Mn incorporated on the Zr sublattice in m-ZrO<sub>2</sub> (charge +1, spin 2, about C1 symmetry, nucleus: Mn with 6 O at 1.83 to 2.05 Å, part of the defect and with the most spin) was studied in r2SCAN on HSE06 geometries (remark: transition-metal guests' couplings missed their lab check; the orbital term is left out, and may be large), where its isotropic ⁵⁵Mn hyperfine coupling a equals -86.3 MHz and its axial ⁵⁵Mn hyperfine coupling b (A∥ = a + 2b) equals 5.18 MHz.
Within PBEsol on HSE06 geometries, the complex formed by Mn incorporated on the Ga sublattice and As incorporated on the N sublattice in wurtzite GaN (charge +2, spin 1, about C3v symmetry, nucleus: Mn with 3 N at 1.80 to 1.81 Å and 1 As at 2.23 Å, part of the defect and with the most spin) (remark: transition-metal guests' couplings missed their lab check; the orbital term is left out, and may be large) is found to have an isotropic ⁵⁵Mn hyperfine coupling a of -67.8 MHz and an axial ⁵⁵Mn hyperfine coupling b (A∥ = a + 2b) of 41.7 MHz.
Mn incorporated on the Ti sublattice in antiferrodistortive SrTiO<sub>3</sub> (charge 0, spin 3/2, about C1 symmetry, nucleus: Mn with 6 O at 1.86 to 1.96 Å, part of the defect and with the most spin) was studied in HSE06 hybrid DFT (remark: transition-metal guests' couplings missed their lab check; some of the distortion may be the host's own; its structure isn't quite that of the measured centre; the orbital term is left out, and may be large), where its isotropic ⁵⁵Mn hyperfine coupling a equals -127 MHz and its axial ⁵⁵Mn hyperfine coupling b (A∥ = a + 2b) equals 0.88 MHz.
Within DD-PBE0 on HSE06 geometries, Mn incorporated on the Si sublattice in sinoite (Si<sub>2</sub>N<sub>2</sub>O) (charge +1, spin 1, about C1 symmetry, nucleus: Mn with 1 O at 1.68 Å and 3 N at 1.75 to 1.76 Å, part of the defect and with the most spin) (remark: transition-metal guests' couplings missed their lab check; the orbital term is left out, and may be large) is found to have an isotropic ⁵⁵Mn hyperfine coupling a of -85.9 MHz and an axial ⁵⁵Mn hyperfine coupling b (A∥ = a + 2b) of -26.7 MHz.